DFT results

- HfO2 [Pca21]: DFT-LDA (remark: doubtful: it includes the strain energy of another functional's geometry) relative energy vs. the P21/c polymorph 16.72 meV per atom
- TiZrS4 [P3m1]: PBE+D3(BJ) ΔEf -1.50 eV atom⁻¹
- Au3Ag2In2Sn3 [C2/m]: DFT (PBEsol) first-shell ⟨d⟩ at the Sn site 3.224 Å
- Li4BaEu2Pb8 [C2/m]: PBE+U lattice parameter a 18.75 Å, b 7.060 Å, c lattice constant 6.804 Å, β angle of the conventional unit cell 99.60 °
- Pb3CdSn2S6 [Cmmm]: r2SCAN meta-GGA lattice parameter a 5.876 Å, b 17.41 Å, c lattice constant 5.874 Å, density ρ 6.432 g/cm3, mean nearest-neighbor separation 2.810 Å
- Hg5S3Se2 [I-4m2]: PET-OMat-S (machine-learned potential) wavenumber of the lowest-lying optical phonon at the Brillouin zone centre (negative if imaginary) 19.99 cm-1
- YAlN2 [R-3m]: PET-MAD-S 1.6 (machine-learned potential) compression modulus 187 GPa
- SiP, sheet: rev-vdW-DF2 ionization potential (IP) 5.95 eV
- Sr2Bi2Se5 [P-3m1]: LDA (VWN) average electron effective mass 0.18 m_e
- BiS3 [R3m]: DFT (PBEsol) density ρ 5.175 g/cm3, mean nearest-neighbor separation 2.557 Å, lattice parameter a 4.067 Å, c lattice constant 20.51 Å, average distance from the S site to its 6 nearest neighbors 2.937 Å
- cubic K2PtBr6 [Fm-3m], under +2.4% shear between [110] and [001]: DFT (PBE) (remark: doubtful) hole effective mass mh* harmonically averaged over directions 1.223 m_e
- Ti2MoN3 [I4/mmm], at 16 GPa: DFT (PBEsol) N(E) within ~0.2 eV of EF 0.494 states/eV per atom
- Au2CoGaF7 [Imma]: PBE+U ΔEf -1.84 eV atom⁻¹
- LaYCu2Sb4 [P4mm], +2.4% strain along [100], no Poisson relaxation: DFT (PBEsol) N(E) within ~0.2 eV of EF 0.328 states/eV per atom, E(ε) − E(0) 5.114 meV per atom, axial stress under uniaxial loading (tensile positive) 2.867 GPa
- VNbS4 [P2/m]: DFT (PBE) (remark: doubtful: it includes the strain energy of another functional's geometry) relative energy vs. the Cmmm polymorph -7.58 meV per atom
- Au2PdIn [P4/mmm], -3% biaxial strain in the (001) plane, other dimensions held: PET-MAD-S 1.6 (machine-learned potential) (remark: without LO-TO splitting) ω_max(Γ) 188 cm-1
- IrCo3 [Pm-3m]: PET-OMat-S (machine-learned potential) wavenumber of the lowest-lying optical phonon at the Brillouin zone centre (negative if imaginary) 134.4 cm-1
- BiGe2SbSe5 [P3m1]: r2SCAN meta-GGA hole effective mass mh* harmonically averaged over directions 0.136 m_e
- CuTe [Fm-3m]: AM05 calculated E_gap 0.00 eV
- Ga8Te3Se3S2 [Pm]: PBE+D3(BJ) calculated minimum direct energy gap 0.525 eV
- TaCrN2 [P-6]: MACE-MPA-0 (machine-learned potential) mean atomic volume 10.0 Å3/atom
- Co3Cd4 [C2/m]: DFT (PBE) mean atomic volume 17.1 Å3/atom
- Cs2Ni3P2I2 [Fmm2], (100) biaxial strain, ε = -1%: DFT (PBEsol) lattice parameter a 6.347 Å, b 14.79 Å, c lattice constant 10.76 Å, density ρ 4.980 g/cm3, mean nearest-neighbor separation 2.582 Å, d_min(Cs–first shell) 3.585 Å
- Li6CTe [P-6m2]: SCAN mean atomic volume 15.4 Å3/atom